{"compound": "FeCoAl3", "space_group": "P4mm", "method": "r²SCAN", "largest atomic moment [μB]": 0.78, "magnetisation [T]": 0.03, "size of the spin polarisation at Fermi level [%]": 0.00, "lead of parallel spins over the best other order [meV per magnetic atom]": -121}
{"compound": "NiBe3O", "space_group": "P-4m2", "method": "r²SCAN", "remark": "the magnetic order is undecided", "largest atomic moment [μB]": 0.11, "magnetisation [T]": 0.01, "size of the spin polarisation at Fermi level [%]": 4, "lead of parallel spins over the best other order [meV per magnetic atom]": 0.0}
{"compound": "Ga2TiO2", "space_group": "P2/m", "method": "r²SCAN", "remark": "the magnetic order is undecided", "largest atomic moment [μB]": 0.19, "magnetisation [T]": 0.02, "size of the spin polarisation at Fermi level [%]": 48, "lead of parallel spins over the best other order [meV per magnetic atom]": 0.0}
{"compound": "ZrNbFe4Sn2", "space_group": "P4/mmm", "method": "rev-vdW-DF2", "largest atomic moment [μB]": 0.95, "magnetisation [T]": 0.00, "size of the spin polarisation at Fermi level [%]": 0.00, "lead of parallel spins over the best other order [meV per magnetic atom]": -28}
{"compound": "FeV2O4", "space_group": "Fd-3m", "method": "HSE06+D3", "largest atomic moment [μB]": 3.31, "magnetisation [T]": 0.00, "lead of parallel spins over the best other order [meV per magnetic atom]": -43, "expt.": "saturation moment per atom 0.151 μB (spinel, 4 K)"}
{"compound": "Bi2Tc2O7", "space_group": "I-42d", "method": "r²SCAN", "largest atomic moment [μB]": 1.58, "magnetisation [T]": 0.00, "lead of parallel spins over the best other order [meV per magnetic atom]": -138.1}
{"compound": "Cu2MnHfS4", "space_group": "Pmc21", "method": "r2SCAN+rVV10", "largest atomic moment [μB]": 4.17, "magnetisation [T]": 0.00, "lead of parallel spins over the best other order [meV per magnetic atom]": -29}
{"compound": "Cs16Ni7MnF48", "space_group": "Fm-3m", "method": "r2SCAN+U", "remark": "the magnetic order is undecided", "largest atomic moment [μB]": 2.50, "magnetisation [T]": 0.02, "lead of parallel spins over the best other order [meV per magnetic atom]": 0.0}